Simulation summary

Compound, Symmetry, System, Method, Remark, Result
diamond cubic Si, Fd-3m, "Au_Si-Se_Si complex, charge +2, spin 1/2, about Cs symmetry, nucleus: Si with 3 Si at 2.32 to 2.38 Å and 1 Au at 2.43 Å, 4.04 Å from the atom with the most spin, mean of 2 alike", PBEsol on HSE06 geometries, -, net spin on the atom (in its Voronoi cell) 0.062 electrons
HfO4Zr, Pc, "La_Zr-W_Hf complex, polar orthorhombic phase, Hf and Zr in alternate (001) planes, charge 0, spin 1/2, about C1 symmetry, nucleus: Hf with 7 O at 2.04 to 2.25 Å, 3.84 Å from the atom with the most spin", DD-PBE0 on HSE06 geometries, -, net spin on the atom (in its Voronoi cell) 0.003 electrons
hafnon (HfO4Si), -, "Ti_Hf-V_Si complex, charge -1, spin 1/2, about C2v symmetry, nucleus: Si with 4 O at 1.62 to 1.64 Å, 3.36 Å from the atom with the most spin, mean of 2 alike", DD-PBE0 on HSE06 geometries, -, net spin on the atom (in its Voronoi cell) 0.000 electrons
quartz (O2Si), P3221, "S_O-Na_i complex, charge 0, spin 1/2, about C1 symmetry, nucleus: Si with 3 O at 1.69 to 1.73 Å and 1 S at 2.24 Å, with the most spin", PBEsol on HSE06 geometries, -, net spin on the atom (in its Voronoi cell) 0.568 electrons
wurtzite GaN, P63mc, "Cd_Ga-Cd_Ga complex, charge -1, spin 1/2, about Cs symmetry, nucleus: Cd with 4 N at 2.15 to 2.19 Å, part of the defect, 2.19 Å from the atom with the most spin, the higher in isotropic coupling's size of 2 such", DD-PBE0 on HSE06 geometries, -, net spin on the atom (in its Voronoi cell) 0.032 electrons
alpha-Al2O3, R-3c, "Hf on Al's site next to interstitial H, charge -1, spin 1/2, about C1 symmetry, nucleus: Hf with 1 H at 1.76 Å and 6 O at 2.07 to 2.21 Å, part of the defect and with the most spin", DFT-HSE06, -, net spin on the atom (in its Voronoi cell) 0.584 electrons; net s spin on the atom (in its PAW sphere) 0.003 electrons; net p spin on the atom (in its PAW sphere) 0.006 electrons; net d spin on the atom (in its PAW sphere) 0.592 electrons
zincblende GeSi, -, "Mn_Si defect, an ordered alloy, charge 0, spin 3/2, about C3v symmetry, nucleus: Si with 4 Ge at 2.37 to 2.40 Å, 4.01 Å from the atom with the most spin, mean of 3 alike", PBEsol on HSE06 geometries, may be spin-contaminated; sensitive to the k-mesh, net spin on the atom (in its Voronoi cell) 0.013 electrons
cubic InP, F-43m, "In_P defect, charge -1, spin 1/2, about Cs symmetry, nucleus: P with 4 In at 2.54 to 2.57 Å, 4.32 Å from the atom with the most spin", DFT-HSE06, -, net spin on the atom (in its Voronoi cell) 0.040 electrons; net s spin on the atom (in its PAW sphere) 0.002 electrons; net p spin on the atom (in its PAW sphere) 0.019 electrons; net d spin on the atom (in its PAW sphere) 0.001 electrons
cubic In2O3, -, "Mo_In defect, charge +2, spin 1/2, on the In site with 6 O at a mean 2.19 Å, about C2 symmetry, nucleus: Mo with 6 O at 1.87 to 2.19 Å, part of the defect and with the most spin", DFT-HSE06, -, net spin on the atom (in its Voronoi cell) 0.813 electrons; net s spin on the atom (in its PAW sphere) 0.003 electrons; net d spin on the atom (in its PAW sphere) 0.753 electrons; net f spin on the atom (in its PAW sphere) 0.001 electrons
β-N4Si3, P63/m, "Hf_Si-O_i complex, charge -1, spin 1/2, about C1 symmetry, nucleus: Si with 4 N at 1.70 to 1.74 Å, 2.98 Å from the atom with the most spin", PBEsol on HSE06 geometries, this charge is never the stable one, net spin on the atom (in its Voronoi cell) 0.011 electrons
rutile SnO2, P42/mnm, "Ga on Sn's site next to N on O's site, charge -1, spin 1/2, about C2v symmetry, nucleus: Sn with 6 O at 2.04 to 2.07 Å, 4.76 Å from the atom with the most spin", DFT-HSE06, -, net spin on the atom (in its Voronoi cell) -0.001 electrons; net s spin on the atom (in its PAW sphere) -0.001 electrons
m-HfO2, -, "Ta_Hf-H_i complex, charge -1, spin 1/2, about C1 symmetry, nucleus: Hf with 7 O at 2.06 to 2.23 Å, 3.95 Å from the atom with the most spin", r²SCAN on HSE06 geometries, -, net spin on the atom (in its Voronoi cell) 0.005 electrons
cubic AsGa, -, "Ga_As-Si_As complex, charge 0, spin 1/2, about C1 symmetry, nucleus: Ga with 3 Ga at 2.39 to 2.52 Å, part of the defect and with the most spin", r²SCAN on HSE06 geometries, sensitive to the k-mesh, net spin on the atom (in its Voronoi cell) 0.207 electrons
monoclinic ZrO2, P21/c, "Nb on Zr's site next to a vacancy of O, charge -1, spin 1, on the O site with 4 Zr at a mean 2.21 Å, about C1 symmetry, nucleus: Zr with 7 O at 2.05 to 2.29 Å, 3.43 Å from the atom with the most spin", DD-PBE0 on HSE06 geometries, -, net spin on the atom (in its Voronoi cell) 0.011 electrons
4H-SiC, P63mc, "Ru on Si's site, 4H polytype, charge -1, spin 1/2, on the hexagonal site of Si, about Cs symmetry, nucleus: Si with 4 C at 1.85 to 1.90 Å, 3.09 Å from the atom with the most spin, mean of 2 alike", DFT-HSE06, -, net spin on the atom (in its Voronoi cell) 0.037 electrons; net s spin on the atom (in its PAW sphere) 0.002 electrons; net p spin on the atom (in its PAW sphere) 0.002 electrons; net d spin on the atom (in its PAW sphere) 0.009 electrons
wurtzite AlN, P63mc, "Hf_Al-Ti_Al complex, charge 0, spin 1, about C1 symmetry, nucleus: Ti with 4 N at 1.99 to 2.11 Å, part of the defect and with the most spin", r²SCAN on HSE06 geometries, -, net spin on the atom (in its Voronoi cell) 1.194 electrons
ZrSiO4, I41/amd, "Y on Zr's site, charge +1, spin 1, about C1 symmetry, nucleus: Y with 8 O at 2.20 to 2.61 Å, part of the defect, 2.61 Å from the atom with the most spin", DD-PBE0 on HSE06 geometries, -, net spin on the atom (in its Voronoi cell) 0.003 electrons
cubic O3Y2, -, "Hf_Y-H_i complex, charge -1, spin 1/2, on the Y site with 6 O at a mean 2.28 Å, about C1 symmetry, nucleus: Y with 6 O at 2.27 to 2.36 Å, 3.81 Å from the atom with the most spin", DFT-HSE06, -, net spin on the atom (in its Voronoi cell) 0.129 electrons; net s spin on the atom (in its PAW sphere) 0.007 electrons; net p spin on the atom (in its PAW sphere) 0.014 electrons; net d spin on the atom (in its PAW sphere) 0.068 electrons; net f spin on the atom (in its PAW sphere) 0.002 electrons
C, Fd-3m, "Mo on C's site, charge +1, spin 1/2, about C2v symmetry, nucleus: C with 4 C at 1.52 to 1.55 Å, 3.91 Å from the atom with the most spin, mean of 4 alike", r²SCAN on HSE06 geometries, -, net spin on the atom (in its Voronoi cell) 0.003 electrons
Si2N2O, Cmc21, "P on Si's site next to P on Si's site, charge +1, spin 1/2, about C1 symmetry, nucleus: P with 1 O at 1.50 Å and 3 N at 1.66 Å, part of the defect, 3.44 Å from the atom with the most spin", r²SCAN on HSE06 geometries, this charge is never the stable one, net spin on the atom (in its Voronoi cell) 0.014 electrons
hexagonal La2O3, P-3m1, "Al on La's site next to Y on La's site, charge +1, spin 1/2, about C1 symmetry, nucleus: La with 7 O at 2.37 to 2.87 Å, 2.58 Å from the atom with the most spin", DD-PBE0 on HSE06 geometries, "a lower, rearranged state exists", net spin on the atom (in its Voronoi cell) -0.005 electrons
tetragonal O3SrTi, I4/mcm, "vanadium on the titanium site, charge -1, spin 1, about C1 symmetry, nucleus: Ti with 6 O at 1.85 to 2.04 Å, 3.87 Å from the atom with the most spin", PBEsol on HSE06 geometries, some of the distortion may be the host's own, net spin on the atom (in its Voronoi cell) 0.071 electrons